DFT results

TiSi [Pnma], interstitial S, most stable site, S next to 4 Ti and 4 Si; r²SCAN (remark: rough, from a coarse k-mesh); relaxation volume: 18.1 Å^3
AlN2Ti [I4_1/amd], bound B–vacancy pair, with the vacancy on the Ti site,, B-N coordination number 3, one Al leaves its site to form the antisite Al_Ti; PBEsol on rescaled r2SCAN geometries (remark: not checked against measurements; the lone vacancy reconstructs, with one Al atom moved from its own site to a site of Ti); binding energy of interstitial boron to the vacancy excluding ZPE (positive for attraction): 4.09 eV; zero-point-corrected vacancy binding energy E_bind of interstitial B (ZPE from r2SCAN, positive when binding is favorable): 4.10 eV
amorphous InGaZnO_x (In/Ga/Zn molar ratio 3/1/1), In atom (bonded to 6 O; 2.57 Å from the defect) at interstitial H (charge -1; as a hydroxyl; nearest metals Zn at 2.5 Å, In at 2.6 Å, In at 2.6 Å, Ga at 2.6 Å and In at 2.9 Å); HSE06 on r2SCAN geometries (remark: such values missed their lab check, which had only other elements; a learned potential made the glass; metals trap two of the electrons, and in HSE06 such forms are almost never as stable as charge +1; includes a lasting rearrangement of the glass); ¹¹⁵In quadrupolar coupling constant C_Q: 148 MHz
Ge4SeS3 [P-1], As on Ge's site, an ordered alloy, on the 2i site with 2 S + 1 Se neighbours at a mean 2.47 Å; HSE; nearest-neighbour As–S distance, charge state +1: 2.28 angstrom; As off-site displacement, q = +1: 0.20 angstrom; nearest-neighbour As–S distance, charge state -1: 2.31 angstrom; As off-site displacement, q = -1: 0.82 angstrom
H2 adsorbed on Al-terminated RuAl(100) precovered with 20.5 H per nm², in-plane cell area 1.07 nm²; RPBE//rev-vdW-DF2 (remark: the same calculation in rev-vdW-DF2 missed its lab check on clean surfaces); E_ads (negative if bound): -0.15 eV; adsorption energy relative to that on the clean surface (positive = destabilized): -0.15 eV
H_i in a-In-Sn-O (In:Sn = 1:1); HSE (remark: a learned potential made the glass; probably too shallow; leaves out levels buried in the valence band); site-to-site spread (SD) of the occupied H Kohn-Sham eigenvalue, charge state -1: 0.27 eV
amorphous InGaZnO_x (In/Ga/Zn molar ratio 1/3/2), hydroxyl's O at interstitial H (charge +1); HSE06 ΔSCF on r2SCAN geometries (remark: a learned potential made the glass; without the cell's charged background, about 0.2 eV higher per unit of positive charge; some sites include a lasting rearrangement of the glass); O 1s core-level shift (CLS) from the mean O 1s binding energy of the defect-free film, averaged over the 6 sites with 1 In and 1 Ga nearest neighbours: 1.42 eV; mean O 1s core-level binding-energy shift over the 4 sites bonded to 1 In, 1 Ga and 1 Zn (relative to the O mean in the defect-free film): 1.62 eV; O 1s core-level shift (CLS) from the mean O 1s binding energy of the defect-free film, averaged over the 3 sites with 1 In and 1 Zn nearest neighbours: 0.86 eV; O 1s core-level shift (CLS) from the mean O 1s binding energy of the defect-free film, averaged over the 5 sites with 1 In and 2 Zn nearest neighbours: 1.40 eV
zinc-blende ZnSe [F-43m], Au on Zn's site, net spin 1 μB at charge 0 and 0 μB at charge -1; DD-r2SCAN + one-dimensional multiphonon theory with HSE06 coupling (remark: from an extrapolated curve; other routes probably dominate; such values missed their lab check badly, and real capture can be far faster); direct multiphonon hole capture cross-section at room temperature, charge state -1: 9.6e-21 cm²